Computed values

At the r²SCAN level, ScFe<sub>2</sub>B<sub>2</sub>C (I4/mmm) shows an optical dielectric constant (real part, 633 nm) of -1.7 and an imaginary permittivity ε″ at 633 nm of 22. At the r²SCAN level, MgHfZrPd (P4mm) shows a nearest-neighbour bond length d(Mg–Pd) of 2.79 Å, a nearest-neighbour bond length d(Hf–Pd) of 2.81 Å and a nearest-neighbour bond length d(Hf–Zr) of 3.09 Å. According to r²SCAN, HgBeO2 (I-42d) has a pressure coefficient of the band gap dE_g/dP of 7.8 meV/GPa, a computed slope of E<sub>g</sub> versus the natural logarithm of volume of -1.15 eV, a computed change in the smallest direct energy gap per unit volumetric strain of -1.45 eV and a K of 149 GPa. According to r²SCAN, Sr<sub>2</sub>PtGa<sub>3</sub> (P6<sub>3</sub>/mmc) has an average atomic basin volume of strontium from Bader analysis of 18.7 Å^3, an average atomic basin volume of platinum from Bader analysis of 27.2 Å^3 and an average atomic basin volume of gallium from Bader analysis of 21.6 Å^3. At the r2SCAN+rVV10 level, CsNiPS<sub>4</sub> (I4/mcm) shows an avg. Bader charge (Cs) of 0.84 e, an avg. Bader charge (Ni) of 0.59 e, an avg. Bader charge (P) of 1.56 e and an avg. Bader charge (S) of -0.75 e. At the r2SCAN+rVV10 level, CsRb2ZnCl5 (I4/mcm) shows an energy above hull (E<sub>hull</sub>) of 0.0 meV per atom, a cohesive energy E<sub>c</sub> of 3.28 eV per atom and a crystallographic density D<sub>x</sub> of 3.33 g/cc. At the r²SCAN level, IrPd<sub>5</sub> (Cmmm) shows a nearest-neighbour bond length d(Ir–Pd) of 2.73 Å and a nearest-neighbour Pd–Pd distance of 2.73 Å. At the r2SCAN+rVV10 level, Ca<sub>3</sub>In<sub>5</sub>Br<sub>12</sub> (P-62m) shows an average atomic basin volume of calcium from Bader analysis of 13.6 Å^3, an average atomic basin volume of indium from Bader analysis of 27.5 Å^3 and an average atomic basin volume of bromine from Bader analysis of 36.8 Å^3.